Computed values

| compound | system | functional | remark | result |
|---|---|---|---|---|
| clean Si(100)-p(2×2) with buckled dimers | C atom (in C9H24HfN3; bonded to 3 H and N; one of 3 alike) of the adsorbed product of the step Hf(NEtMe)4 → Hf(NEtMe)3* + NEtMe*, coverage 0.85 per nm² | HSE06 ΔSCF on r²SCAN+rVV10 geometries | its lab check passed, but had no case like this; the product may have lower forms | C 1s core-level binding energy (CLBE, from the surface's pre-adsorption vacuum level, aligned to one measured peak) 290.98 eV |
| pristine NiSi(010) in the Pnma setting with b as the smallest lattice parameter | C atom (bonded to 3 H and Ga, and to Ni of the surface) of intact adsorbed GaMe3, coverage 0.89 per nm² | PBEsol ΔSCF on r²SCAN+rVV10 geometries | its lab check passed, but had no case like this; the thin slab distorts; the surface is metastable, as it has a lower form; at best metastable, as a reacted form is lower | C 1s binding energy (referenced to the Fermi level, calibrated to one measured line) 283.49 eV |
| dried amorphous SiO2, with strained, exposed Si and 1.4 free OH per nm² | C atom (bonded to 3 H and N; C-N 1.50 Å) of intact adsorbed Hf(NEtMe)4, coverage 0.69 per nm² | HSE06 ΔSCF on r²SCAN+rVV10 geometries | its lab check passed, but had no case like this; one small patch, and a learned potential made the glass; the surface is metastable, as it has a lower form; at best metastable, as a reacted form is lower | C 1s core-level binding energy (CLBE, from the surface's pre-adsorption vacuum level, aligned to one measured peak) 291.68 eV |
| clean RuAl(110) | C atom (bonded to 3 C, and to Ru of the surface) of intact adsorbed Ru(EtCp)2, coverage 1.00 per nm² | r²SCAN ΔSCF on r²SCAN+rVV10 geometries | its lab check passed, but had no case like this; partly dissociated, with a bond stretched by over 18%; at best metastable, as a reacted form is lower | C 1s binding energy (referenced to the Fermi level, calibrated to one measured line) 284.34 eV |
| hydroxylated monoclinic HfO2(-111) surface (2.3 terminal OH/nm², 2.3 bridging OH/nm²) | C atom (in C10H24MoN3; bonded to 3 H and N; one of 2 alike) of the adsorbed product of the step O-H* + Mo(NtBu)2(NMe2)2 → O-Mo(NtBu)2(NMe2)* + HNMe2, coverage 0.76 per nm² | HSE06 ΔSCF on r²SCAN+rVV10 geometries | its lab check passed, but had no case like this; the product may have lower forms | C 1s core-level binding energy (CLBE, from the surface's pre-adsorption vacuum level, aligned to one measured peak) 290.04 eV |
| gaseous tris(methylcyclopentadienyl)yttrium (Y(MeCp)3) | C atom (bonded to 3 H and C; one of 3 alike), isolated molecule | r²SCAN ΔSCF on r²SCAN+rVV10 geometries | its lab check passed, but lacked some of these elements | EB(C 1s) (E_vac = 0, calibrated to one experimental line) 290.56 eV; C 1s BE shift from C with 4 bonded H neighbors in CH4 vapor -0.28 eV; initial-state contribution to the C 1s core-level shift relative to C bonded to 4 H in gas-phase CH4 0.63 eV; final-state relaxation contribution to the C 1s chemical shift from carbon bonded to 4 hydrogen atoms in the free CH4 molecule -0.91 eV |
| F/a-Al2O3 at 7.2 F atoms nm⁻² | C atom (bonded to H and 2 C) of intact adsorbed acetylacetone (enol), coverage 0.90 per nm² | HSE06 ΔSCF on r²SCAN+rVV10 geometries | its lab check passed, but had no case like this; one small patch, and a learned potential made the glass; the surface is metastable, as it has a lower form | C 1s core-level binding energy (CLBE, from the surface's pre-adsorption vacuum level, aligned to one measured peak) 291.19 eV |
| clean (110) surface of molybdenum | C atom (bonded to 3 H and C) of intact adsorbed acetylacetone (enol), coverage 0.89 per nm² | PBEsol ΔSCF on r²SCAN+rVV10 geometries | its lab check passed, but had no case like this | C 1s binding energy (referenced to the Fermi level, calibrated to one measured line) 284.99 eV |
| InGaZnO4 (amorphous, 6.9 surface OH per nm²) | C atom (in C6H18HfN3; bonded to 3 H and N; C-N 1.45 Å; one of 5 alike) of the adsorbed product of the step O-H* + Hf(NMe2)4 → O-Hf(NMe2)3* + HNMe2, coverage 0.86 per nm² | PBEsol ΔSCF on r²SCAN+rVV10 geometries | its lab check passed, but had no case like this; one small patch, and a learned potential made the glass; the surface is metastable, as it has a lower form; the product may have lower forms | C 1s core-level binding energy (CLBE, from the surface's pre-adsorption vacuum level, aligned to one measured peak) 289.89 eV |
| hydroxylated β-Ga2O3(010) surface with 5.8 terminal and 5.8 bridging OH groups per nm² | C atom (in C6H6N; bonded to H and 2 C; one of 5 alike) of the adsorbed product of the step OH* + aniline → NHPh* + H2O, coverage 0.73 per nm² | r²SCAN ΔSCF on r²SCAN+rVV10 geometries | its lab check passed, but had no case like this; the product may have lower forms | C 1s core-level binding energy (CLBE, from the surface's pre-adsorption vacuum level, aligned to one measured peak) 288.70 eV |
| amorphous Si3N4 with areal densities of 4.3 × 10¹⁴ NH2/cm² and 4.3 × 10¹⁴ NH/cm² | C atom (in C9H10O2Ru; bonded to 2 H, C and Ru) of reacted RuCpEt(CO)2 (inserted into a surface Si-N bond), coverage 0.86 per nm² | HSE06 ΔSCF on r²SCAN+rVV10 geometries | its lab check passed, but had no case like this; one small patch, and a learned potential made the glass; the surface is metastable, as it has a lower form; other products may be lower | C 1s core-level binding energy (CLBE, from the surface's pre-adsorption vacuum level, aligned to one measured peak) 287.33 eV |
| Ru(0001) slab with an ordered (2×2) overlayer of O adatoms in threefold hcp positions (¼ monolayer) | C atom (bonded to H and 2 C; one of 5 alike) of intact adsorbed PhSH, coverage 0.99 per nm² | r²SCAN ΔSCF on r²SCAN+rVV10 geometries | its lab check passed, but had no case like this; at best metastable, as a reacted form is lower | C 1s binding energy (referenced to the Fermi level, calibrated to one measured line) 284.38 eV |
| gaseous tert-butylhydrazine (tBuNHNH2) | C atom (bonded to N and 3 C), isolated molecule | RPBE ΔSCF on r²SCAN+rVV10 geometries | - | EB(C 1s) (E_vac = 0, calibrated to one experimental line) 291.18 eV; C 1s BE shift from C with 4 bonded H neighbors in CH4 vapor 0.34 eV |
| bare W(110) | C atom (in C6H5CoO; bonded to O and Co, and to 3 W of the surface) of the adsorbed product of the step CoCp(CO)2 → Co(C5H5)(CO)* + CO*, coverage 0.88 per nm² | r²SCAN ΔSCF on r²SCAN+rVV10 geometries | its lab check passed, but had no case like this; the product may have lower forms | C 1s binding energy (referenced to the Fermi level, calibrated to one measured line) 284.45 eV |
| Ir(111) with one fcc-bound O atom per four top-layer Ir atoms (2×2 periodicity) | C atom (bonded to 2 F and C, and to O of the surface) of intact adsorbed hexafluorobutadiene, coverage 0.98 per nm² | PBEsol ΔSCF on r²SCAN+rVV10 geometries | its lab check passed, but had no case like this; at best metastable, as a reacted form is lower; a bond of the surface opens | C 1s binding energy (referenced to the Fermi level, calibrated to one measured line) 289.24 eV |
| bare (001) surface of C54-TiSi2 | C atom (bonded to H, 2 C and Co, and to Ti of the surface; C-C 1.45 Å, C-Co 2.00 Å, C-surface Ti 2.45 Å) of intact adsorbed CoCp2, coverage 0.64 per nm² | r²SCAN ΔSCF on r²SCAN+rVV10 geometries | its lab check passed, but had no case like this; the thin slab distorts; the surface is metastable, as it has a lower form; partly dissociated, with a bond stretched by over 18% | C 1s binding energy (referenced to the Fermi level, calibrated to one measured line) 284.29 eV |
| gaseous isobutane | C atom (bonded to 3 H and C; one of 3 alike), isolated molecule | PBEsol ΔSCF on r²SCAN+rVV10 geometries | - | EB(C 1s) (E_vac = 0, calibrated to one experimental line) 290.42 eV; C 1s BE shift from C with 4 bonded H neighbors in CH4 vapor -0.42 eV |
| gaseous tris(dimethylamino)(methyl)silane (SiMe(NMe2)3) | C atom (bonded to 3 H and N; one of 6 alike), isolated molecule | r²SCAN ΔSCF on r²SCAN+rVV10 geometries | - | EB(C 1s) (E_vac = 0, calibrated to one experimental line) 291.05 eV; C 1s BE shift from C with 4 bonded H neighbors in CH4 vapor 0.21 eV; initial-state contribution to the C 1s core-level shift relative to C bonded to 4 H in gas-phase CH4 0.97 eV; final-state relaxation contribution to the C 1s chemical shift from carbon bonded to 4 hydrogen atoms in the free CH4 molecule -0.76 eV |
| Si-terminated bare CoSi2(111) surface (outermost trilayer Si-Co-Si) | C atom (bonded to 3 H and N; C-N 1.49 Å; one of 8 alike) of intact adsorbed Ta(NMe2)5, coverage 0.91 per nm² | PBEsol ΔSCF on r²SCAN+rVV10 geometries | its lab check passed, but had no case like this; at best metastable, as a reacted form is lower | C 1s binding energy (referenced to the Fermi level, calibrated to one measured line) 285.21 eV |
| clean TiN(100) | C atom (in C4F6; bonded to F and 2 C; one of 2 alike) of reacted octafluorocyclobutane (split into C4F6 (on Ti) and 2 × F (on Ti)), coverage 0.86 per nm² | PBEsol ΔSCF on r²SCAN+rVV10 geometries | its lab check passed, but had no case like this; other products may be lower; a charge-transfer final state, so the main line may lie higher | C 1s binding energy (referenced to the Fermi level, calibrated to one measured line) 287.81 eV |
| gaseous aniline | C atom (bonded to H and 2 C; C-C 1.39 to 1.40 Å; one of 2 alike), isolated molecule | PBEsol ΔSCF on r²SCAN+rVV10 geometries | - | EB(C 1s) (E_vac = 0, calibrated to one experimental line) 289.96 eV; C 1s BE shift from C with 4 bonded H neighbors in CH4 vapor -0.88 eV |
| gaseous dimethyl disulfide (Me2S2) | C atom (bonded to 3 H and S; one of 2 alike), isolated molecule | PBEsol ΔSCF on r²SCAN+rVV10 geometries | - | EB(C 1s) (E_vac = 0, calibrated to one experimental line) 291.08 eV; C 1s BE shift from C with 4 bonded H neighbors in CH4 vapor 0.24 eV |